First-principles data

We ran HISS on interstitial H near the interface of amorphous ZrO2 on amorphous Al2O3 (4.2 Å into the amorphous ZrO2 from interface 2, bonded to 1 O at charge +1, bonded to 2 Zr at charge -2) (remark: one site in one model; a metastable level in HSE06; the H stays a proton, with its electrons on the stack's own atoms; the same calculation in HSE06 missed its lab check) and found that its defect level (0/-1) above E_V of a-ZrO2 is 3.01 eV.